| formula | system | functional | remark | result |
|---|---|---|---|---|
| Ta(NMe2)5 adsorbed on bare Ru(0001) | associative (non-dissociative) adsorption at 0.99 nm⁻² | r2SCAN+rVV10 | this method missed its lab check; at best metastable, as a reacted form is lower in r2SCAN+rVV10 | E_ad (negative values indicate attraction to the surface) -2.40 eV |
| MoCl5 on Mo(111) | - | RPBE//rev-vdW-DF2 | the same calculation in rev-vdW-DF2 missed its lab check; some starts fell apart, so it may be short-lived | adsorption energy, with more negative values meaning stronger binding -4.98 eV; reaction energy of formation from solid molybdenum, gaseous HCl and gaseous H2 -5.47 eV |